DFT results

formula	symmetry	case	functional	remark	result
Ir1 O6 Sr2 V1	I4/m, No. 87	(001)-oriented surface	r2SCAN	on (001), C next to Sr, H to O and Sr	r2SCAN activation energy for CH₄ dissociation from the gas phase 0.50 eV; kinetic barrier to dissociation of surface-bound CH₄ with the r2SCAN meta-GGA 0.78 eV; r2SCAN transition-state energy for CH₄ dissociation 0.50 eV
Al1 Co5 Th4 Y8	Immm, No. 71	(010)-oriented surface	r2SCAN	on (010), C next to Y, H to Co and Y	r2SCAN activation energy for CH₄ dissociation from the gas phase 0.71 eV; kinetic barrier to dissociation of surface-bound CH₄ with the r2SCAN meta-GGA 0.85 eV; r2SCAN transition-state energy for CH₄ dissociation 0.71 eV; adsorption energy ΔE_ads of CH₄ dissociated into neighboring fragments, calculated with r2SCAN -0.69 eV
B2 Rh2 Zn1	I4/mmm, No. 139	(103)-oriented surface	r2SCAN	on (103), C next to B, H to B and Rh	r2SCAN activation energy for CH₄ dissociation from the gas phase 1.39 eV; r2SCAN transition-state energy for CH₄ dissociation 1.39 eV
InTh4Te3	Im-3m	(110) surface	r2SCAN	on the ThTe side of (110), next to Th	r2SCAN activation energy for CH₄ dissociation from the gas phase 0.55 eV; kinetic barrier to dissociation of surface-bound CH₄ with the r2SCAN meta-GGA 0.74 eV; r2SCAN transition-state energy for CH₄ dissociation 0.55 eV; adsorption energy ΔE_ads of CH₄ dissociated into neighboring fragments, calculated with r2SCAN -0.37 eV
Bi3 Rh1	Im3̄, No. 204	(110)-oriented surface	r2SCAN	on the first side of (110), next to Rh	r2SCAN activation energy for CH₄ dissociation from the gas phase 1.13 eV; kinetic barrier to dissociation of surface-bound CH₄ with the r2SCAN meta-GGA 1.24 eV; r2SCAN transition-state energy for CH₄ dissociation 1.13 eV; adsorption energy ΔE_ads of CH₄ dissociated into neighboring fragments, calculated with r2SCAN 0.87 eV
Rh1 Ru1 Sc1 Te2 Zr1	R3m, No. 160	(112̄0)-oriented surface	r2SCAN	on (11−20), C next to Ru and Zr, H to Ru	r2SCAN activation energy for CH₄ dissociation from the gas phase 0.28 eV; kinetic barrier to dissociation of surface-bound CH₄ with the r2SCAN meta-GGA 0.52 eV; r2SCAN transition-state energy for CH₄ dissociation 0.28 eV
Ru3 Sc5	P4/mmm, No. 123	(001)-oriented surface	r2SCAN	on the first side of (001), next to Sc	r2SCAN activation energy for CH₄ dissociation from the gas phase 0.76 eV; r2SCAN transition-state energy for CH₄ dissociation 0.76 eV
Li1 Pd3 Rh1 Zn3	R3̄m, No. 166	(101̄1)-oriented surface	r2SCAN	on the RhPdZn2 side of (10−11), next to Rh	r2SCAN activation energy for CH₄ dissociation from the gas phase 0.56 eV; kinetic barrier to dissociation of surface-bound CH₄ with the r2SCAN meta-GGA 0.71 eV; r2SCAN transition-state energy for CH₄ dissociation 0.56 eV
Mg1 O4 Rh1 V1	Imma, No. 74	(121)-oriented surface	r2SCAN	on (121), next to Rh	r2SCAN activation energy for CH₄ dissociation from the gas phase 0.05 eV; kinetic barrier to dissociation of surface-bound CH₄ with the r2SCAN meta-GGA 0.35 eV; r2SCAN transition-state energy for CH₄ dissociation 0.05 eV
Y5Ru3	P4/mmm	(001) surface	r2SCAN	on the second side of (001), C next to Y, H to Ru and Y	r2SCAN activation energy for CH₄ dissociation from the gas phase 0.81 eV; adsorption energy ΔE_ads of CH₄ dissociated into neighboring fragments, calculated with r2SCAN -0.67 eV; r2SCAN transition-state energy for CH₄ dissociation 0.81 eV
Al1 Ge1 Hf2 Nb3 Si2	Pnma, No. 62	(101)-oriented surface	r2SCAN	on (101), next to Hf and Nb	r2SCAN activation energy for CH₄ dissociation from the gas phase 0.11 eV; kinetic barrier to dissociation of surface-bound CH₄ with the r2SCAN meta-GGA 0.42 eV; r2SCAN transition-state energy for CH₄ dissociation 0.11 eV
antiferrodistortive SrTiO₃	-	(001)-oriented surface	r2SCAN	on (001), C next to Sr, H to O	r2SCAN activation energy for CH₄ dissociation from the gas phase 0.95 eV; r2SCAN transition-state energy for CH₄ dissociation 0.95 eV